Simulation summary

tetragonal Hg₄CoY₅ [P4/mmm], at 0.5 GPa | HSE03 | theoretical electronic band gap 0.00 eV